First-principles data

At the binary-encounter-Bethe (BEB) theory on Hartree-Fock orbitals with an ωB97M-V threshold level, gaseous Si(OMe)3(O2CH) (name: (formato)trimethoxysilane) (remark: this method missed its lab check) shows a maximum total electron ionization cross section σ_max of 18.7 Å².
According to rev-vdW-DF2, CH₃NC(CH₃)NCH₂* + O* -> CH₃NC(CH₃)NCH* + OH* on Cu (111) (remark: this method missed its lab check) has a ΔE‡ from the separately adsorbed reactants of 0.80 eV.
According to r²SCAN on HSE06 geometries, the C(B)–Hᵢ pair in boron nitride (BN) (space group F-43m, #216) (charge -1, spin 1/2, about Cs symmetry, nucleus: H with 1 C at 1.03 Å, part of the defect, 1.03 Å from the atom with the most spin) (remark: this charge is never the stable one) has a ¹H isotropic hyperfine coupling constant of -7.80 MHz, a T(¹H) (A∥ = A_iso + 2T) of 18.7 MHz and a spin density integrated over the atom's Voronoi cell of 0.011 electrons.
According to r²SCAN on HSE06 geometries, a pair made of a substitutional vanadium impurity at the Si site and a vacancy on the C sublattice in 4H-silicon carbide (4H polytype, charge +2, spin 1/2, on the hexagonal site of C and the quasi-cubic site of Si, about Cs symmetry, nucleus: Si with 4 C at 1.87 to 1.89 Å, 3.11 Å from the atom with the most spin, mean of 2 alike) has a spin density integrated over the atom's Voronoi cell of 0.007 electrons.
According to harmonic transition-state theory on RPBE//rev-vdW-DF2, the reaction HCOOH* → COOH* + H* on Ir(111) precovered with 1.2 (EtCp) per nm² (1.61 nm² cell) (remark: any barrier to entering the layer is left out) has a log10(s_r) at 300 °C, with s_r the reactive sticking coefficient without blocking by the layer of -12.0.
At the r²SCAN+rVV10 level, the reaction CH3* + H* → CH4(g) (recombinative desorption) at two top atoms that face each other across a trough (Al-CH3 and Sb-H) on otherwise clean AlSb(110) surface (1.61 nm² cell) (remark: this method missed its lab check on barriers) shows an E_a of 1.02 eV and a reverse barrier from the adsorbed products of 1.70 eV.
At the LAK on r²SCAN geometries level, an O atom (bonded to 2 In and 1 Ga at 1.80 to 2.24 Å) in amorphous oxide of In and Ga in the atomic ratio 1:1 (defect-free, quenched sample 7) (remark: such values missed their lab check; a learned potential made the glass) shows a C_Q (e²qQ/h) of ¹⁷O of 4.46 MHz.
At the LDA level, a SnSSe (S-Sn-Se from the bottom) on HfSe₂ bilayer sliding from AbC AbC to AbC BcA stacking (sites lettered from the bottom, anions in capitals, strained to a common lattice) (remark: not checked against measurements) shows a lattice parameter of 3.685 Å.
At the rev-vdW-DF2//r²SCAN+rVV10 level, the ligand transfer F* + In(CH3)3 → CH3* + InF(CH3)2, which hands CH3 to a top Li atom (originally bonded to 5 F) on LiF surface with (100) orientation (1.18 nm² cell) (remark: not checked against measurements; the ligand ends on another atom) shows a ΔE_r from isolated reactants to desorbed products of 2.24 eV.
According to DD-r²SCAN, the Ge(Si)–S(Si) pair in silicon (Si) (net spin 0 μB at charge +2 and 1 μB at charge +1) (remark: such values missed their lab check) has an emission FWHM at 0 K for electron capture in charge state +2 of 0.04 eV and a full width at half maximum of the emission band at 0 K for hole capture at charge +1 of 0.12 eV.
According to r²SCAN, an O atom (bonded to 2 Ga and 1 Zn; 3.68 Å from the defect) at an O vacancy (charge +2; the missing O was bonded to 1 In and 2 Ga; nearest metals Ga at 2.1 Å, Ga at 2.3 Å, In at 3.2 Å, In at 3.4 Å and Ga at 3.5 Å) in amorphous In-Ga-Zn oxide (In:Ga:Zn = 1:2:1) (remark: not checked against measurements; a learned potential made the glass; the structure isn't a minimum in HSE06; includes a lasting rearrangement of the glass; without the cell's charged background, about 0.2 eV higher per unit of positive charge; with the core hole its sign may differ) has an initial-state O 1s core-level shift (CLS) from the mean O binding energy in the defect-free film of 0.13 eV and an initial-state O 1s core-level binding energy shift relative to the same atom in the defect-free structure of 0.05 eV.
According to r²SCAN+rVV10//rev-vdW-DF2, the reaction Co(cyclo[C(CHCH3)CHCHCHCH])(EtCp)* → Co(EtCp)* + cyclo[C(CHCH3)CHCHCHCH]* on Co(0001) (remark: this method puts whole depositions too far uphill; its magnetic state may differ from rev-vdW-DF2's; an adsorbate's ring lies on the surface, and has nearly left its metal) has a ΔE_rxn (species adsorbed separately) of -0.68 eV.
At the r²SCAN on r²SCAN+rVV10 geometries level, a C atom (in C2H5S; bonded to 2 H, C and S) of reacted EtSH (split into C2H5S (on Y) and H (on O)) on Y₂O₃(111) (bixbyite, clean surface) (coverage 0.52 per nm²) (remark: other products may be lower) shows a Bader effective charge of carbon in the ground state of -0.02 e, a final-state Bader charge of C, including the core-hole charge of -1.06 e and a gain in QTAIM electron population of the adsorbate due to the core hole (exaggerates the charge transfer) of 0.18.
According to r²SCAN with a full core hole, an O atom (neighbours Ga at 1.81 Å (which has 4 O), Zn at 2.05 Å (5 O), In at 2.38 Å (6 O)) in amorphous phase of In-Ga-Zn-O with 3:2:1 cation stoichiometry (defect-free, quenched sample 2, 1 eV broadening, energy scale calibrated to ZnO's measured peak) (remark: such values missed their lab check; a learned potential made the glass) has an oxygen K-edge XAS onset (0.25 Mb cross-section threshold) of 531.62 eV, an O K-edge XAS centroid (528–548 eV) of 538.24 eV, an O K-edge XANES peak energy (peak 1 of 2) of 534.9 eV and an O K-edge absorption peak energy (2nd of 2 peaks) of 545.9 eV.
At the ωB97M-V with measured sublimation enthalpies level, the reaction W(CH3)6(g) + 3 HCHO(g) → W(s) + 3 CO(g) + 6 CH4(g) (remark: this method missed its lab check) shows a ΔH(298 K) of reaction of -7.54 eV.
According to LAK on r²SCAN geometries, an O atom (bonded to 3 In at 2.08 to 2.13 Å) in amorphous In-Zn oxide (In:Zn = 1:3) (defect-free, quenched sample 5) (remark: such values missed their lab check; a learned potential made the glass) has a C_Q (e²qQ/h) of ¹⁷O of 3.95 MHz.